DFT results

LiC in Immm (+2.4% biaxial strain in the (001) plane, other dimensions held) was studied in PBEsol, where its mean distance to the nearest neighbour equals 1.744 Å, its shortest distance from C to its first shell of neighbours equals 1.262 Å and its longest distance from C to its first shell of neighbours equals 1.262 Å.
Within PBE, Sr₂Hf₂Pb₂Bi in Cc (+4.5% shear strain between [001] and [010]) is found to have a mean distance to the nearest neighbour of 3.055 Å, a shortest distance from Bi to its first shell of neighbours of 2.998 Å and a longest distance from Bi to its first shell of neighbours of 3.428 Å.
A 2D sheet of GeS (on the lattice of GeSe) was studied in PBE, where its mean distance to the nearest neighbour equals 2.391 Å, its height between the outermost atoms equals 2.461 Å and its mean distance from the S site to its 3 nearest neighbours equals 2.506 Å.
Within PBE, Mg2STe in P-6m2 (on the lattice of Fe2STe) is found to have a mean distance to the nearest neighbour of 2.537 Å and a mean distance from the Mg site to its 7 nearest neighbours of 2.559 Å.
Within PBE, Ga₂PSb in P3m1 (on the lattice of Al2PSb) is found to have a mean distance to the nearest neighbour of 2.469 Å and a mean distance from the Ga site to its 4 nearest neighbours of 2.544 Å.
Within PBEsol, AgLuS₂ in R3̄m (on the lattice of KLuS2) is found to have a mean distance to the nearest neighbour of 2.822 Å and a mean distance from the Ag site to its 6 nearest neighbours of 3.063 Å.
Within PBEsol, CuAuH₂O₂ in Pm (on the lattice of NaAuH2O2) is found to have a mean distance to the nearest neighbour of 1.369 Å and a mean distance from the Cu site to its 8 nearest neighbours of 2.456 Å.
Ga₃AlPSb₃ in Cm (+3.6% shear strain between [100] and [010]) was studied in PBE, where its mean distance to the nearest neighbour equals 2.537 Å, its shortest distance from Al to its first shell of neighbours equals 2.416 Å and its longest distance from Al to its first shell of neighbours equals 2.704 Å.
BaZrO₃ in P4mm (on the lattice of PbZrO3) was studied in r2SCAN, where its mean distance to the nearest neighbour equals 2.253 Å and its mean distance from the Ba site to its 4 nearest neighbours equals 2.923 Å.
Pb₄S₂SeTe in P2/m (-1.5% biaxial strain in the (001) plane, other dimensions held) was studied in PBE, where its mean distance to the nearest neighbour equals 3.019 Å, its shortest distance from Pb to its first shell of neighbours equals 2.966 Å and its longest distance from Pb to its first shell of neighbours equals 3.178 Å.
Within PBE+D3(BJ), Au₂AlGaSSe₃ in P3m1 (on the lattice of In2AlGaSSe3) is found to have a mean distance to the nearest neighbour of 2.464 Å and a mean distance from the Au site to its 4 nearest neighbours of 2.489 Å.
hcp Pd in P63/mmc (+2.25% shear strain between [1-100] and [0001]) was studied in PBEsol, where its mean distance to the nearest neighbour equals 2.719 Å, its shortest distance from Pd to its first shell of neighbours equals 2.719 Å and its longest distance from Pd to its first shell of neighbours equals 2.800 Å.
TiC in Immm (on the lattice of TiB) was studied in PBEsol, where its mean distance to the nearest neighbour equals 2.144 Å and its mean distance from the C site to its 2 nearest neighbours equals 2.144 Å.
Within PBEsol, a sheet of ZrSnSe4 is found to have a mean distance to the nearest neighbour of 2.682 Å, a height between the outermost atoms of 3.197 Å, a lattice constant a of 3.711 Å, a lattice constant b of 6.672 Å and a mean distance from the Se site to its 3 nearest neighbours of 2.702 Å.
A 2D sheet of CdBi₂Se₄ (on the lattice of PbBi2Se4) was studied in PBEsol, where its mean distance to the nearest neighbour equals 2.835 Å, its height between the outermost atoms equals 9.883 Å and its mean distance from the Cd site to its 6 nearest neighbours equals 2.826 Å.
Within PBE, cubic perovskite PbSnO₃ (on the lattice of CaSnO3) is found to have a mean distance to the nearest neighbour of 2.202 Å and a mean distance from the Pb site to its 12 nearest neighbours of 2.875 Å.
WMoGe₂Si₂ in Cmmm (+0.75% shear strain between [100] and [010]) was studied in PBE, where its mean distance to the nearest neighbour equals 2.643 Å, its shortest distance from Mo to its first shell of neighbours equals 2.656 Å and its longest distance from Mo to its first shell of neighbours equals 2.740 Å.
A 2D sheet of Zr₂HfSnTe₈ (-0.8% biaxial strain in its plane) was studied in PBE, where its mean distance to the nearest neighbour equals 2.898 Å, its height between the outermost atoms equals 3.604 Å, its shortest distance from Sn to its first shell of neighbours equals 3.027 Å and its longest distance from Sn to its first shell of neighbours equals 3.047 Å.
Within PBEsol, CdCu₃O₄ in Pm (+3.6% biaxial strain in the (001) plane, other dimensions held) is found to have a mean distance to the nearest neighbour of 1.975 Å, a shortest distance from O to its first shell of neighbours of 1.905 Å and a longest distance from O to its first shell of neighbours of 2.222 Å.
K₂SiF₆ in Fm3̄m (+1% biaxial strain in the (111) plane, other dimensions held) was studied in LDA, where its mean distance to the nearest neighbour equals 1.936 Å, its shortest distance from K to its first shell of neighbours equals 2.775 Å and its longest distance from K to its first shell of neighbours equals 2.792 Å.
zinc-blende CdSe in F-43m (+3% uniaxial strain along [001], other dimensions held) was studied in PBE, where its mean distance to the nearest neighbour equals 2.713 Å, its shortest distance from Cd to its first shell of neighbours equals 2.713 Å and its longest distance from Cd to its first shell of neighbours equals 2.713 Å.
A 2D sheet of TaSnSe₄ was studied in PBE, where its mean distance to the nearest neighbour equals 2.634 Å, its height between the outermost atoms equals 3.132 Å, its lattice constant a equals 3.680 Å, its lattice constant b equals 6.817 Å and its mean distance from the Ta site to its 6 nearest neighbours equals 2.616 Å.
Within PBE, Ba₂AlTaO₆ in P4/mmm (on the lattice of Ba2TiTaO6) is found to have a mean distance to the nearest neighbour of 2.166 Å and a mean distance from the Al site to its 6 nearest neighbours of 2.055 Å.
Within PBE+D3(BJ), InVP₂Br₂ in P6̄m2 (-3% uniaxial strain along [1-100], other dimensions held) is found to have a mean distance to the nearest neighbour of 2.596 Å, a shortest distance from V to its first shell of neighbours of 2.364 Å and a longest distance from V to its first shell of neighbours of 2.374 Å.